First-principles data

With r²SCAN, we obtain for MgAl<sub>2</sub>Se<sub>2</sub>S<sub>2</sub> (P2) a mean bond length at the Se site for 3-fold coordination of 2.458 angstrom and a mean bond length at the S site for 3-fold coordination of 2.334 angstrom.
Calculations on SrCa2As2 (P-3m1) (+2.4% biaxial strain in the (0001) plane) with r2SCAN+D3(BJ)-ATM yield a V/N of 31 Å^3/atom.
With LDA, we obtain for HfTa<sub>3</sub>Nb<sub>2</sub>C<sub>3</sub> (P3m1) (remark: doubtful) an electronic density of states near the Fermi level (within about 0.2 eV) of 0.511 states/eV per atom.
Calculations on TaNbCuAl<sub>3</sub> (R3m) with r²SCAN yield a lowest q = 0 optical phonon frequency ν<sub>opt</sub> (minus sign if imaginary) of 129.3 cm^-1.
Calculations on Nb3CuAu2Zn6 (Cmmm) (-3.6% uniaxial strain along [010]) with GGA-PBEsol yield a lowest q = 0 optical phonon frequency ν<sub>opt</sub> (minus sign if imaginary) of 43.60 cm^-1.
With LDA, we obtain for Cu<sub>2</sub>CdPbSTe<sub>3</sub> (Cm) (lattice parameters set to Cu<sub>2</sub>CdGeSTe<sub>3</sub> values) a calculated E<sub>g</sub> of 0.0 eV.
Calculations on Y<sub>3</sub>Sc<sub>2</sub>Al<sub>2</sub>N<sub>7</sub> (R-3m) with r2SCAN+D3(BJ)-ATM yield an E<sub>form</sub> of -1.8 eV/atom.
With evGW0@r2SCAN, we obtain for VSbO5 (P4/nmm) a calculated E<sub>g</sub> of 4.2 eV.